Calculated properties

When CoS2 (pyrite, Pa-3) is measured, the saturation moment per atom is 0.28 μB.
Task: estimate the r2SCAN meta-GGA result for CoS2 (Pa-3) (spins ferromagnetic).
Answer: magnetic moment per atom 0.33 μ_B/atom

Task: estimate the PET-MAD-S 1.6+D3(BJ) (machine-learned potential) result for AlBP2 (P-6m2).
Answer: volume per atom 20.5 Å³ per atom

Q: What does revTPSS give for HfZr2N3 (Immm, #71) (remark: doubtful: it includes the strain energy of another functional's geometry)?
A: The enthalpy of formation is -1.87 eV per atom.

Task: estimate the HSE06+D3(BJ)-ATM result for InSc3N4 (P-6m2).
Answer: computed Eg^dir 2.187 eV

Q: What does revTPSS give for LuYZrTa (Pmm2, #25) (remark: doubtful: it includes the strain energy of another functional's geometry)?
A: The enthalpy of formation is 0.17 eV per atom.

Q: What does DFT (PBEsol) give for ordered Sn0.25Ge0.75O2 (P2, #3) (-2% uniaxial strain parallel to [001])?
A: The electron band mass is 0.21 mₑ.

Task: estimate the vdW-DF-cx result for InBN2 (P-6m2, #187).
Answer: volume per atom 14.2 Å³ per atom

Task: estimate the DFT (PBEsol) result for ScNi2 (Fd-3m, #227).
Answer: Poisson's ratio (Voigt–Reuss–Hill average) 0.305, polycrystalline longitudinal sound velocity 6.108 km s⁻¹, shear sound speed (polycrystalline) 3.235 km s⁻¹ and Debye temperature from elastic wave velocities 455.8 K

Task: estimate the PET-OMat-S+D3(BJ) (machine-learned potential) result for Zn6SSe3Te2 (P3m1).
Answer: enthalpy of formation -0.56 eV per atom

Q: What does DFT (PBEsol) give for a 2D slab of SnSeTe?
A: The softest optical mode frequency at q = 0 (negative if unstable) is -57.19 cm-1.

Task: estimate the DFT (PBEsol) result for ordered Cs0.5K0.5Cl (R-3m, #166) ((0001) plane strained biaxially by +1%).
Answer: out-of-plane strain normal to (0001) -1.102 %

Q: What does RPBE give for ordered Sc0.75Al0.25N (Pm-3m, #221)?
A: The computed electronic band gap is 0.52 eV.